a-C–H (92 at.% C and 8 at.% H, 3.156 g/cc) by r2SCAN+rVV10 (remark: a learned potential made the glass; the glass is under strong stress) => vibrational specific heat (harmonic, T = 500 K) 1.22 J g⁻¹ K⁻¹, vibrational specific heat (harmonic, T = 600 K) 1.43 J g⁻¹ K⁻¹
a-Si–B–N–H (23 at.% Si, 29 at.% B, 25 at.% N and 23 at.% H, 1.845 g/cc) by r2SCAN+rVV10 (remark: a learned potential made the glass) => clamped-ion relative permittivity 5.86, static relative permittivity 7.83
a-Ta0.39La0.33Hf0.28O2.03 by r2SCAN+rVV10 (remark: a learned potential made the glass) => clamped-ion relative permittivity 4.23, static relative permittivity 20.4
a-Zn0.48Al0.38Sn0.14O1.33 by r2SCAN+rVV10 (remark: a learned potential made the glass) => gravimetric density 4.889 g/cm³, Young's modulus (Y) 118.022 GPa, average cation coordination number 4.583, average bond length 1.937 Å, formation energy per atom (E_form) -2.264 eV per atom